Simulation summary

We ran r²SCAN+rVV10 on an S atom (bonded to H and C, and to Ti of the surface) of intact adsorbed EtSH on anatase TiO2(001) hydroxylated to 4.7 terminal OH groups/nm² (coverage 0.78 × 10¹⁴ cm⁻²) (remark: the real surface's full reconstruction is left out) and found that its bond length S-H is 1.35 Å, its bond length S-C is 1.83 Å, its bond length S-Ti (to the surface) is 2.73 Å and its height above the adsorbate-free surface's top heavy atom is 1.0 Å.
When an S atom (bonded to H and C, and to Ga of the surface; donating an H bond to O) of intact adsorbed EtSH on amorphous InGaZnO4 with 6.9 OH per nm² (coverage 0.86 per nm²) is calculated with r²SCAN+rVV10 (remark: one small patch, and a learned potential made the glass; the surface is metastable, as it has a lower form), the bond length S-H is 1.36 Å, the bond length S-C is 1.83 Å, the bond length S-Ga (to the surface) is 2.65 Å, the hydrogen-bond length from H to its acceptor (donated to O) is 1.99 Å and the height above the adsorbate-free surface's top heavy atom is 0.1 Å.
When an S atom (bonded to H and C, and to 2 Ru of the surface) of intact adsorbed BuSH on pristine ruthenium (0001) substrate (coverage 0.99 × 10¹⁴ cm⁻²) is calculated with r²SCAN+rVV10 (remark: at best metastable, as a reacted form is lower), the bond length S-H is 1.36 Å, the bond length S-C is 1.85 Å, the shortest bond length S-Ru (to the surface) is 2.30 Å, the longest bond length S-Ru (to the surface) is 2.33 Å and the height above the adsorbate-free surface's top heavy atom is 1.9 Å.
We ran r²SCAN+rVV10 on an S atom (bonded to H and C, and to 2 Ru of the surface) of intact adsorbed MeSH on bare RuAl(110) surface (coverage 1.00 × 10¹⁴ cm⁻²) (remark: at best metastable, as a reacted form is lower) and found that its bond length S-H is 1.36 Å, its bond length S-C is 1.83 Å, its bond length S-Ru (to the surface) is 2.30 Å and its height above the adsorbate-free surface's top heavy atom is 1.9 Å.
We ran r²SCAN+rVV10 on a surface S atom (bonded to H and Zn, and to Hf of the adsorbate; 0.3 Å below the adsorbate-free surface's top heavy atom; one of 2 alike) beside the adsorbed product of the step S-H* + HfCl4 → S-HfCl3* + HCl on zinc-blende ZnS(110), with one H2S for each top Zn, a third of them split into SH and H (coverage 0.82 × 10¹⁴ cm⁻²) (remark: the surface is metastable, as it has a lower form; the product may have lower forms) and found that its bond length S-H is 1.34 Å, its bond length S-Zn is 2.29 Å and its bond length S-Hf (to the adsorbate) is 2.65 Å.
When an S atom (bonded to H and C, and to 2 Mo of the surface) of intact adsorbed MeSH on pristine molybdenum (110) substrate (coverage 0.89 × 10¹⁴ cm⁻²) is calculated with r²SCAN+rVV10 (remark: at best metastable, as a reacted form is lower), the bond length S-H is 1.36 Å, the bond length S-C is 1.83 Å, the shortest bond length S-Mo (to the surface) is 2.43 Å, the longest bond length S-Mo (to the surface) is 2.44 Å and the height above the adsorbate-free surface's top heavy atom is 2.1 Å.
We ran r²SCAN+rVV10 on an S atom (bonded to H and C, and to Hf of the surface) of intact adsorbed MeSH on amorphous HfO2 with a surface OH density of 6.7 nm⁻² (coverage 0.84 × 10¹⁴ cm⁻²) (remark: one small patch, and a learned potential made the glass) and found that its bond length S-H is 1.35 Å, its bond length S-C is 1.81 Å, its bond length S-Hf (to the surface) is 2.96 Å and its height above the adsorbate-free surface's top heavy atom is -1.1 Å.
We ran r²SCAN+rVV10 on an S atom (in SH; bonded to H, and to Si of the surface) of reacted H2S (split into SH (on Si) and H (on Si)) on clean NiSi(010) slab (Miller indices referred to the Pnma cell with b shortest) (coverage 0.89 × 10¹⁴ cm⁻²) (remark: the thin slab distorts; the surface is metastable, as it has a lower form; other products may be lower) and found that its bond length S-H is 1.35 Å, its bond length S-Si (to the surface) is 2.16 Å and its height above the adsorbate-free surface's top heavy atom is 2.1 Å.
When an S atom (bonded to H and C, and to Al of the surface) of intact adsorbed EtSH on amorphous Al2O3 bearing 7.2 fluorine atoms per square nanometer (coverage 0.90 × 10¹⁴ cm⁻²) is calculated with r²SCAN+rVV10 (remark: one small patch, and a learned potential made the glass; the surface is metastable, as it has a lower form; a bond of the surface opens), the bond length S-H is 1.35 Å, the bond length S-C is 1.83 Å, the bond length S-Al (to the surface) is 2.44 Å and the height above the adsorbate-free surface's top heavy atom is 0.6 Å.
We ran r²SCAN+rVV10 on an S atom (in C2H7HfO2S; bonded to H and Hf; accepting an H bond from O) of the adsorbed product of the step O-Hf(OMe)3* + H2S → O-Hf(OMe)2(SH)* + MeOH (earlier: Hf(OMe)4 monomer binds at O-H and loses OMe as MeOH) on α-cristobalite SiO2(101) with 4.9 single silanols per nm² (coverage 0.61 per nm²) (remark: the product may have lower forms) and found that its bond length S-H is 1.34 Å, its bond length S-Hf is 2.51 Å, its hydrogen-bond length from H to its acceptor (accepted from O) is 2.49 Å and its height above the adsorbate-free surface's top heavy atom is 2.2 Å.
We ran r²SCAN+rVV10 on an S atom (bonded to H and C, and to 2 Rh of the surface) of intact adsorbed EtSH on pristine rhodium (111) substrate (coverage 1.01 × 10¹⁴ cm⁻²) (remark: at best metastable, as a reacted form is lower) and found that its bond length S-H is 1.36 Å, its bond length S-C is 1.84 Å, its shortest bond length S-Rh (to the surface) is 2.23 Å, its longest bond length S-Rh (to the surface) is 2.24 Å and its height above the adsorbate-free surface's top heavy atom is 1.9 Å.
We ran r²SCAN+rVV10 on an S atom (bonded to H and C, and to Ti of the surface) of intact adsorbed PhSH on bare TiN(100) (coverage 0.86 per nm²) and found that its bond length S-H is 1.35 Å, its bond length S-C is 1.77 Å, its bond length S-Ti (to the surface) is 2.71 Å and its height above the adsorbate-free surface's top heavy atom is 2.6 Å.